Calculated properties

According to HSE06, Gd6TeO12 (R-3) has an elastic Debye temperature of 412.0 K. According to PBEsol, As1 Bi1 Sc2 (R$\bar{3}$m) has an elastic Debye temperature of 280.5 K. At the PBEsol level, Ga4 Hg1 P4 S1 (R3m) shows an elastic Debye temperature of 355.0 K. At the LDA level, As1 Ca1 Mg2 P1 (P3m1) shows an elastic Debye temperature of 448.8 K. At the PBEsol level, Ca1 Cu2 Si1 (R$\bar{3}$m) shows an elastic Debye temperature of 373.5 K. According to PBEsol, TiSnS2Se2 (Imm2) has an elastic Debye temperature of 238.5 K. According to LDA, Al2 As1 Cu1 S2 (I$\bar{4}$m2) has an elastic Debye temperature of 391.3 K. At the PBEsol level, Mo3 Ti1 (P4/mmm) shows an elastic Debye temperature of 432.1 K. At the r2SCAN level, Au1 In1 Pd2 (P4/mmm) shows an elastic Debye temperature of 272.7 K. According to PBEsol, Ir1 Na1 S2 (R$\bar{3}$m) has an elastic Debye temperature of 307.7 K. According to PBEsol, Al2 B1 In2 Sb5 (Imm2) has an elastic Debye temperature of 250.9 K. At the PBEsol level, Hf2 W1 Zr1 (P4/mmm) shows an elastic Debye temperature of 236.0 K. At the PBEsol level, Mo1 Si4 Ti1 V2 (Pmm2) shows an elastic Debye temperature of 388.4 K. At the PET-OMat-S (machine-learned potential) level, B3PAsSb (Cm) shows an elastic Debye temperature of 622.6 K. According to HSE06, Hf1 Pt1 Zn1 (Cmcm) has an elastic Debye temperature of 267.0 K. At the HSE06 level, W2IrRu (P4/mmm) shows an elastic Debye temperature of 416.2 K.